First-principles data

* TaCl<sub>4</sub>(ads) → TaCl<sub>3</sub>(ads) + Cl(ads) on ε-TaN(10-11) (N termination): optB88-vdW//rev-vdW-DF2 (remark: the same calculation in rev-vdW-DF2 missed its lab check) forward barrier E<sub>a</sub>,fwd, referenced to the adsorbed reactant 0.19 eV
* isolated Ru adatom at the A step of stepped Ru(0001), the step having a square microfacet and Ti in every third edge site: RPBE (remark: the same calculation in r2SCAN+rVV10 missed its lab check on barriers; the adatom is metastable, as it's lower once it enters or rearranges the surface; the added element's arrangement is assumed) hopping activation energy on the upper side of the step, on the terrace 0.713 eV, ledge diffusion barrier, hopping at the foot of the step 1.092 eV, step-descent barrier by hopping, from the upper step edge 1.019 eV, saddle-point energy for hopping down the step relative to the terrace-diffusion saddle point 0.328 eV, step-down diffusion barrier via atomic exchange, relative to the upper-edge site 0.410 eV, step-edge (Ehrlich–Schwoebel) barrier for interlayer exchange, descent saddle minus terrace saddle -0.281 eV
* Nb-doped polar orthorhombic (Pca2_1) Hf<sub>0.5</sub>Zr<sub>0.5</sub>O<sub>2</sub> with Nb on 12.5% of the cation sites and compensating vacancies on 3.12% of the cation sites, at zero stress, one Zr<sub>14</sub>Hf<sub>13</sub>Nb<sub>4</sub>O<sub>64</sub> SQS realization, spatially uniform switching, roles of polar and spacer layers exchanged: DFT-LDA (remark: not checked against measurements) ferroelectric switching energy barrier 59.4 meV per formula unit, ΔE(reversed − initial), same dopant site occupancy 7.8 meV per formula unit, switched charge density along c divided by two (P<sub>s</sub>) 59.9 μC/cm2
* Ir (iridium) (Fm-3m), freestanding 1.78-nm-thick (111)-oriented thin film, 8 layers of atoms, upper face decorated with ordered oxygen adatoms at an areal density of 7.8 nm⁻²: PBEsol + non-self-consistent spin-orbit coupling on rescaled r2SCAN geometries density of states at the Fermi energy per conductor atom 1.01 states/(eV atom)
* crystalline germanium (Fd-3m) with 6.8×10²⁰ cm⁻³ of nitrogen impurities occupying 1.56% of the lattice sites, neutral dopants on a regular lattice, r2SCAN cell of the dopant-free crystal, SOC off, L valley used for the CBM: TASK on r2SCAN geometries (remark: not checked against measurements; one dopant per cell can't show mixed charge states) number of itinerant carriers in the host bands per dopant 0.00
* amorphous oxide with a metal composition of In:Ga:Zn = 3:1:2, O atom (bonded to 3 In and 1 Zn; 2.99 Å from the defect) at an O vacancy holding one H (charge -1; as H on metal; the missing O was bonded to 2 In, 1 Ga and 1 Zn; nearest metals Ga at 1.9 Å, Zn at 1.9 Å, In at 2.1 Å, In at 2.3 Å and In at 3.7 Å): HSE06 on r2SCAN geometries (remark: such values missed their lab check; a learned potential made the glass; metals trap two of the electrons, and in HSE06 such forms are almost never as stable as charge +1) C_Q(¹⁷O) 2.10 MHz
* the gas-phase reaction Bi(iPr)3 → Bi(iPr)2 + iPr: a collision-limit estimate on PBE0-D3(BJ) (remark: not checked against measurements) upper-bound log10 k(p→∞) at 200 °C, with k in s⁻¹ 0.8, upper-bound log10 k(p→∞) at 300 °C, with k in s⁻¹ 4.1, upper-bound log10 k(p→∞) at 400 °C, with k in s⁻¹ 6.5
* gas-phase reaction RhCl(PF3)2 → Rh(PF3)2 + Cl: rev-vdW-DF2//PBE0-D3(BJ) (remark: not checked against measurements) reaction enthalpy Δ<sub>r</sub>H at T = 298 K 367.0 kJ mol⁻¹
* gas-phase adduct of Pt(CH<sub>3</sub>)<sub>2</sub> with CH<sub>3</sub>OH preceding oxidative addition to form PtH(CH<sub>3</sub>O)(CH<sub>3</sub>)<sub>2</sub>, multiplicity: singlet: ωB97X-D3(BJ) d(O–H) for the bond broken by the reaction 0.97 Å, Mayer bond order of the O–H bond broken in the reaction 0.95, Pt-O internuclear distance for the bond formed in going from reactants to products 2.25 Å, MBO of the Pt–O bond that forms in the reaction 0.21, Pt-H internuclear distance for the bond formed in going from reactants to products 2.69 Å, MBO of the Pt–H bond that forms in the reaction 0.00
* gaseous WH5, name: tungsten pentahydride: binary-encounter-Bethe (BEB) theory on Hartree-Fock orbitals with an ωB97M-V threshold (remark: not checked against measurements; Hartree-Fock's electronic state may differ from DFT's) peak total electron-impact ionisation cross-section 7.60 Å², E(σ<sub>max</sub>) for electron-impact ionization 65 eV
* Co(CO)4 adsorbed on Co/Si-terminated CoSi(100) precovered with 20.5 Co per nm², 1.17 nm² cell: r2SCAN+rVV10//rev-vdW-DF2 (remark: the same calculation in rev-vdW-DF2 missed its lab check on clean surfaces; the energy of spin polarization is rev-vdW-DF2's; an adsorbed state may be short-lived; it may split as it lands; the slab's lower magnetic state isn't used) chemisorption or physisorption energy (negative if bound) -5.40 eV
* a-Si<sub>3</sub>N<sub>4</sub> with an areal density of 4.3 per nm² for NH<sub>2</sub> and 4.3 per nm² for NH, reaction [C5H7O2]* + RuO4 → [C5H7O2]O2RuO2* at a full inhibitor layer of acetylacetone (enol) (bound by Hacac + NH2* → C5H7O2* + NH3; 3.4 per nm²), less one molecule per cell,, 1.16 nm² periodic slab, gas held at 10 Pa: transition-state theory on optB88-vdW//r2SCAN+rVV10 (remark: not checked against measurements; an unconfirmed saddle; its edge-sharing tetrahedra may be unusually reactive; one patch of a glass that a learned potential made; the slab has a lower form; with estimated vibrations) activation energy for reaction out of the adsorbed state from the Arrhenius equation at 250 °C 0.30 eV, log10 k<sub>fwd</sub> (k<sub>fwd</sub> in s⁻¹, adsorbed reactant) at 250 °C 8.8, lg(k<sub>rev</sub>/s⁻¹), T = 250 °C 1.3, log10 of the gross forward rate per site in s⁻¹ at 250 °C, not corrected for the reverse reaction 3.2